ωB97M-V//ωB97X-D3(BJ) gives the gas-phase dissociative ionization e⁻ + GaF2Br → GaFBr + F⁺ + 2 e⁻ (remark: not checked against measurements) a reaction threshold energy from thermochemistry at 0 K of 22.51 eV.
r2SCAN-D4//ωB97X-D3(BJ) gives the gas-phase dissociative electron attachment e⁻ + GaHEt2 → GaEt2⁻ + H (remark: not checked against measurements) a reaction threshold energy from thermochemistry at 0 K of 2.33 eV.